DFT results

compound	space group	case	theory	remark	energy of formation [eV]
La3LuO6	R-3	neutral O vacancy (site 2 of 2), 40-atom cell, from the pure elements	HSE06	-	6.6
Ag₃In₄Sn	P3m1, trigonal	Sn_Ag⁰ center (site 1 of 3), relative to the pure elements, supercell of 32 atoms	r2SCAN	doubtful	0.2